Formula & Space group & Theory & Result \\
\hline
PtAg6 & R-3m & r2SCAN meta-GGA & ħω_p 6.67 eV; root-mean-square Fermi velocity 11.0 ×10⁵ m/s; interconnect figure of merit ρλ 12.7 ×10⁻¹⁶ Ω m²; minimum plasma energy ħω_p 6.45 eV; largest intraband plasma frequency 6.78 eV; figure of merit ρλ along the optimal transport axis 12.3 ×10⁻¹⁶ Ω m² \\
La6Ga2Ge & Immm & r2SCAN meta-GGA & ħω_p 1.50 eV; root-mean-square Fermi velocity 1.77 ×10⁵ m/s; interconnect figure of merit ρλ 42.4 ×10⁻¹⁶ Ω m²; minimum plasma energy ħω_p 1.44 eV; largest intraband plasma frequency 1.60 eV; figure of merit ρλ along the optimal transport axis 37.7 ×10⁻¹⁶ Ω m² \\
NbV2Al & P4/mmm & r2SCAN meta-GGA & ħω_p 2.75 eV; root-mean-square Fermi velocity 4.36 ×10⁵ m/s; interconnect figure of merit ρλ 29.1 ×10⁻¹⁶ Ω m²; minimum plasma energy ħω_p 2.56 eV; largest intraband plasma frequency 3.10 eV; figure of merit ρλ along the optimal transport axis 23.0 ×10⁻¹⁶ Ω m² \\
MgFeRh2 & P4/mmm & r2SCAN meta-GGA & ħω_p 5.02 eV; root-mean-square Fermi velocity 6.31 ×10⁵ m/s; interconnect figure of merit ρλ 14.3 ×10⁻¹⁶ Ω m²; minimum plasma energy ħω_p 4.69 eV; largest intraband plasma frequency 5.62 eV; figure of merit ρλ along the optimal transport axis 11.3 ×10⁻¹⁶ Ω m² \\
IrGa5 & I4/mcm & r2SCAN meta-GGA & ħω_p 3.41 eV; root-mean-square Fermi velocity 4.67 ×10⁵ m/s; interconnect figure of merit ρλ 21.7 ×10⁻¹⁶ Ω m²; minimum plasma energy ħω_p 3.30 eV; largest intraband plasma frequency 3.62 eV; figure of merit ρλ along the optimal transport axis 19.5 ×10⁻¹⁶ Ω m² \\
La2YIn3 & P4/mmm & r2SCAN meta-GGA & ħω_p 3.15 eV; root-mean-square Fermi velocity 4.85 ×10⁵ m/s; interconnect figure of merit ρλ 28.8 ×10⁻¹⁶ Ω m²; minimum plasma energy ħω_p 2.50 eV; largest intraband plasma frequency 3.43 eV; figure of merit ρλ along the optimal transport axis 23.9 ×10⁻¹⁶ Ω m² \\
Ba2Ni2Al & C2/c & r2SCAN meta-GGA & ħω_p 2.47 eV; root-mean-square Fermi velocity 3.35 ×10⁵ m/s; interconnect figure of merit ρλ 30.1 ×10⁻¹⁶ Ω m²; minimum plasma energy ħω_p 1.71 eV; largest intraband plasma frequency 3.25 eV; figure of merit ρλ along the optimal transport axis 19.5 ×10⁻¹⁶ Ω m² \\
LaCuAs2 & I4/mmm & r2SCAN meta-GGA & ħω_p 4.83 eV; root-mean-square Fermi velocity 9.61 ×10⁵ m/s; interconnect figure of merit ρλ 22.5 ×10⁻¹⁶ Ω m²; minimum plasma energy ħω_p 0.89 eV; largest intraband plasma frequency 5.89 eV; figure of merit ρλ along the optimal transport axis 15.2 ×10⁻¹⁶ Ω m² \\
Ba2Pd6GeTe & C2/m & r2SCAN meta-GGA & ħω_p 2.57 eV; root-mean-square Fermi velocity 4.21 ×10⁵ m/s; interconnect figure of merit ρλ 33.6 ×10⁻¹⁶ Ω m²; minimum plasma energy ħω_p 2.32 eV; largest intraband plasma frequency 2.85 eV; figure of merit ρλ along the optimal transport axis 27.8 ×10⁻¹⁶ Ω m² \\
CrV2Te4 & Cm & r2SCAN meta-GGA & ħω_p 1.54 eV; root-mean-square Fermi velocity 2.59 ×10⁵ m/s; interconnect figure of merit ρλ 60.3 ×10⁻¹⁶ Ω m²; minimum plasma energy ħω_p 1.05 eV; largest intraband plasma frequency 1.98 eV; figure of merit ρλ along the optimal transport axis 31.4 ×10⁻¹⁶ Ω m² \\
Sr2MgPd2 & Fdd2 & r2SCAN meta-GGA & ħω_p 3.32 eV; root-mean-square Fermi velocity 5.32 ×10⁵ m/s; interconnect figure of merit ρλ 24.9 ×10⁻¹⁶ Ω m²; minimum plasma energy ħω_p 3.05 eV; largest intraband plasma frequency 3.64 eV; figure of merit ρλ along the optimal transport axis 21.5 ×10⁻¹⁶ Ω m² \\
La2YRh4Ge3 & P-4m2 & r2SCAN meta-GGA & ħω_p 3.24 eV; root-mean-square Fermi velocity 4.05 ×10⁵ m/s; interconnect figure of merit ρλ 19.6 ×10⁻¹⁶ Ω m²; minimum plasma energy ħω_p 3.05 eV; largest intraband plasma frequency 3.33 eV; figure of merit ρλ along the optimal transport axis 17.6 ×10⁻¹⁶ Ω m² \\
Mg6ZnBi & Amm2 & r2SCAN meta-GGA & ħω_p 4.94 eV; root-mean-square Fermi velocity 7.66 ×10⁵ m/s; interconnect figure of merit ρλ 16.3 ×10⁻¹⁶ Ω m²; minimum plasma energy ħω_p 4.19 eV; largest intraband plasma frequency 5.50 eV; figure of merit ρλ along the optimal transport axis 13.2 ×10⁻¹⁶ Ω m² \\
Sr3Cu2Al9 & Immm & r2SCAN meta-GGA & ħω_p 3.96 eV; root-mean-square Fermi velocity 5.93 ×10⁵ m/s; interconnect figure of merit ρλ 19.3 ×10⁻¹⁶ Ω m²; minimum plasma energy ħω_p 3.47 eV; largest intraband plasma frequency 4.29 eV; figure of merit ρλ along the optimal transport axis 16.5 ×10⁻¹⁶ Ω m² \\
NiTi2S4 & Fd-3m & r2SCAN meta-GGA & ħω_p 1.19 eV; root-mean-square Fermi velocity 2.01 ×10⁵ m/s; interconnect figure of merit ρλ 75.5 ×10⁻¹⁶ Ω m² \\
Y2W4Ni3C3 & C2/c & r2SCAN meta-GGA & ħω_p 2.36 eV; root-mean-square Fermi velocity 2.27 ×10⁵ m/s; interconnect figure of merit ρλ 21.7 ×10⁻¹⁶ Ω m²; minimum plasma energy ħω_p 2.06 eV; largest intraband plasma frequency 2.64 eV; figure of merit ρλ along the optimal transport axis 17.8 ×10⁻¹⁶ Ω m² \\
Sr3Zn2Ga2 & C2/m & r2SCAN meta-GGA & ħω_p 3.02 eV; root-mean-square Fermi velocity 3.96 ×10⁵ m/s; interconnect figure of merit ρλ 23.2 ×10⁻¹⁶ Ω m²; minimum plasma energy ħω_p 1.97 eV; largest intraband plasma frequency 3.51 eV; figure of merit ρλ along the optimal transport axis 16.8 ×10⁻¹⁶ Ω m² \\
V5SiC2 & I4/mcm & r2SCAN meta-GGA & ħω_p 3.35 eV; root-mean-square Fermi velocity 3.44 ×10⁵ m/s; interconnect figure of merit ρλ 15.8 ×10⁻¹⁶ Ω m²; minimum plasma energy ħω_p 3.12 eV; largest intraband plasma frequency 3.77 eV; figure of merit ρλ along the optimal transport axis 13.3 ×10⁻¹⁶ Ω m² \\
Ag6InSb & Pmm2 & r2SCAN meta-GGA & ħω_p 5.62 eV; root-mean-square Fermi velocity 9.22 ×10⁵ m/s; interconnect figure of merit ρλ 15.1 ×10⁻¹⁶ Ω m²; minimum plasma energy ħω_p 5.11 eV; largest intraband plasma frequency 6.47 eV; figure of merit ρλ along the optimal transport axis 12.4 ×10⁻¹⁶ Ω m² \\
Mg2Rh12B7 & P-6 & r2SCAN meta-GGA & ħω_p 2.20 eV; root-mean-square Fermi velocity 2.32 ×10⁵ m/s; interconnect figure of merit ρλ 26.7 ×10⁻¹⁶ Ω m²; minimum plasma energy ħω_p 2.10 eV; largest intraband plasma frequency 2.40 eV; figure of merit ρλ along the optimal transport axis 23.8 ×10⁻¹⁶ Ω m² \\
CrV2Te6 & C2/m & r²SCAN+rVV10 & ħω_p 2.61 eV; root-mean-square Fermi velocity 4.30 ×10⁵ m/s; interconnect figure of merit ρλ 36.2 ×10⁻¹⁶ Ω m²; minimum plasma energy ħω_p 1.97 eV; largest intraband plasma frequency 2.95 eV; figure of merit ρλ along the optimal transport axis 29.2 ×10⁻¹⁶ Ω m² \\
Ca3Mg7Pt4 & C2/m & r2SCAN meta-GGA & ħω_p 3.89 eV; root-mean-square Fermi velocity 5.76 ×10⁵ m/s; interconnect figure of merit ρλ 20.2 ×10⁻¹⁶ Ω m²; minimum plasma energy ħω_p 3.41 eV; largest intraband plasma frequency 4.29 eV; figure of merit ρλ along the optimal transport axis 16.6 ×10⁻¹⁶ Ω m² \\
VNi4Al5 & P4/mmm & r2SCAN meta-GGA & ħω_p 4.09 eV; root-mean-square Fermi velocity 4.83 ×10⁵ m/s; interconnect figure of merit ρλ 14.6 ×10⁻¹⁶ Ω m²; minimum plasma energy ħω_p 2.77 eV; largest intraband plasma frequency 4.61 eV; figure of merit ρλ along the optimal transport axis 11.6 ×10⁻¹⁶ Ω m² \\
FeSiP6 & C2/m & r2SCAN meta-GGA & ħω_p 0.60 eV; root-mean-square Fermi velocity 3.02 ×10⁵ m/s; interconnect figure of merit ρλ 433 ×10⁻¹⁶ Ω m²; minimum plasma energy ħω_p 0.50 eV; largest intraband plasma frequency 0.69 eV; figure of merit ρλ along the optimal transport axis 343 ×10⁻¹⁶ Ω m² \\